formula & symmetry & case & method & remark & result \\
\hline
MgCd2Zn5O8 & Pm & - & r²SCAN & - & calculated widest band gap in the vicinity of the Fermi level 0.745 eV; calculated HOMO-LUMO energy gap ΔE$_{HL}$ 0.745 eV \\
ordered In$_{0.2}$Ga$_{0.2}$Al$_{0.6}$N & Cm & substitutional zinc impurity at the aluminum site (site 2 of 3), substitution level 1/9 & vdW-DF2 & - & calculated widest band gap in the vicinity of the Fermi level 2.077 eV; calculated HOMO-LUMO energy gap ΔE$_{HL}$ 0.000 eV \\
orthorhombic perovskite potassium trifluoromanganate & Pnma & substitutional oxygen impurity at the fluorine site (3-fold site), dopant: O, 8.33% & B3PW91 & not the ground state & calculated widest band gap in the vicinity of the Fermi level 1.691 eV; calculated HOMO-LUMO energy gap ΔE$_{HL}$ 1.586 eV; net spin magnetization integrated over the cell 19 Bohr magnetons; largest local magnetic moment (spin contribution) 4.631 Bohr magnetons \\
ordered Mg$_{0.25}$Cd$_{0.25}$Zn$_{0.5}$Te & R3m & neutral missing magnesium atom, calculated in a cell of 32 atoms & HSE06 & doubtful: the moment doesn't fit the electron count, so bands are partly filled on this k-mesh & calculated widest band gap in the vicinity of the Fermi level 1.521 eV; calculated HOMO-LUMO energy gap ΔE$_{HL}$ 0.000 eV; net spin magnetization integrated over the cell 0.750 Bohr magnetons; largest local magnetic moment (spin contribution) 0.284 Bohr magnetons \\
Ba3Sr3As4P2 & P-62m & Cs substituting for Ba, 1 in 9 & r²SCAN & - & calculated widest band gap in the vicinity of the Fermi level 0.652 eV; calculated HOMO-LUMO energy gap ΔE$_{HL}$ 0.000 eV \\
ordered CdSe$_{0.75}$Te$_{0.25}$ & Pm & - & OFR2 & - & calculated widest band gap in the vicinity of the Fermi level 0.524 eV; calculated HOMO-LUMO energy gap ΔE$_{HL}$ 0.524 eV \\
ordered In$_{0.375}$Ga$_{0.125}$Al$_{0.5}$N & P3m1 & substitutional oxygen impurity at the nitrogen site (site 2 of 8), substitution level 1/32 & HSE06 & - & calculated widest band gap in the vicinity of the Fermi level 1.312 eV; calculated HOMO-LUMO energy gap ΔE$_{HL}$ 0.000 eV \\
CsH$_{3}$O$_{6}$P$_{2}$ & P-1 & substitutional antimony impurity at the phosphorus site (site 2 of 2), substitution level 1/4 & rVV10 & - & calculated widest band gap in the vicinity of the Fermi level 3.578 eV; calculated HOMO-LUMO energy gap ΔE$_{HL}$ 3.578 eV \\